Calculated properties

Crystal & Symmetry & Method & Remark & Result \\
\hline
AlPd6Ge & No. 123 & DFT (r2SCAN) & - & number of electrons in occupied 4p states per Ge atom 2.5; centre of gravity of the occupied Ge 4p states with respect to the Fermi energy -4.33 eV \\
Al2CoLa8 & No. 12 & DFT (r2SCAN) & - & d_NN(La–Co) 2.54 Å; nearest-neighbour La–La distance 3.00 Å; d_NN(La–Al) 3.31 Å \\
Y4Bi2AsS & P2/m & r2SCAN+rVV10 & metallic, and in good metals electrons carry most of the heat & K/μ 1.57; longitudinal speed of sound 4.45 km/s; sound velocity v_T (shear mode) 2.61 km/s; average sound velocity 2.89 km/s; Debye temp. 288 K; lower limit of lattice thermal conductivity 0.60 W/(m K) \\
Al4IrCeSi2 & No. 123 & DFT (r2SCAN) & - & bulk elastic modulus 108 GPa \\
ZnRu2NiSc4 & No. 166 & DFT (r2SCAN) & - & worst-axis ρ_0λ 12.7 ×10⁻¹⁶ Ω m² \\
RuRhF6 & No. 148 & DFT (r2SCAN) & - & elastic constant C11 97.3 GPa; elastic constant C12 21.1 GPa; elastic constant C13 53.2 GPa; elastic constant C33 109 GPa; elastic constant C44 62.7 GPa; elastic constant C14 -29.9 GPa \\
NpOCl4 & No. 87 & r2SCAN+rVV10 & - & number of electrons in occupied 6d states per Np atom 1.8; VBM-referenced center of mass of the occupied Np 6d partial DOS -2.68 eV; number of electrons in occupied 5f states per Np atom 3.7; VBM-referenced center of mass of the occupied Np 5f partial DOS -1.18 eV; number of electrons in occupied 2p states per O atom 4.3; VBM-referenced center of mass of the occupied O 2p partial DOS -3.01 eV \\
SrGe2VO7 & No. 5 & r2SCAN+U & - & net spin moment 0.09 μB/atom \\
SeS2 (selenium disulfide) & No. 5 & r2SCAN+rVV10 shifted to the HSE06 gap & - & calculated absorption onset energy minus bandgap 0.37 eV; energy at which direct absorption first reaches 10 per micrometre 2.91 eV; linear absorption coefficient (direct transitions, 589 nm) 0.00 per μm; ideal PCE at 0.5 μm absorber thickness (direct transitions only) 7.3 % \\
NbTi8NiBa10O30 & No. 139 & r2SCAN+U & - & 5d-projected local density of states at the Fermi level per eV per barium atom 0.007; 3d-projected local density of states at the Fermi level per eV per nickel atom 0.17; 3d-projected local density of states at the Fermi level per eV per titanium atom 0.001; 4d-projected local density of states at the Fermi level per eV per niobium atom 0.017; 2p-projected local density of states at the Fermi level per eV per oxygen atom 0.17 \\
C13H12MnN8 & No. 2 & r2SCAN+rVV10 & - & elastic constant C45 0.2 GPa; elastic constant C46 2.2 GPa; elastic constant C56 0.1 GPa \\
ordered Zr1.5Ti0.5Sn & No. 72 & DFT (r2SCAN) & - & electronic density of states N(E_F) with SO coupling 0.58 per eV per atom \\